Simulation summary

transition-state theory on rev-vdW-DF2//r²SCAN+rVV10 (no better than guessing on published processes) gives the initial uptake of (2,4-dimethylpentadienyl)(ethylcyclopentadienyl)ruthenium after the inhibitor pyridine (100 Pa; a layer with a one-molecule gap in each cell wherever it stays) on bare TiN(100) versus amorphous Si3N4 with 4.3 NH2 and 4.3 NH per nm² (precursor at 10 Pa) (remark: this method missed its lab check on sticking probabilities; first steps on ideal surfaces, not a film's selectivity; one patch of a glass that a learned potential made; the limits are for a further step that takes 1 s or no time; the slab has a lower form; this approach missed its lab check on selectivity; uptake on Si3N4 may be too low; uptake on TiN(100) may be too low) a lower limit of log10 of the uptake rate on TiN(100) over that on Si3N4 (150 °C) of -64.4 and a upper limit of log10 of the uptake rate on TiN(100) over that on Si3N4 (150 °C) of -57.1.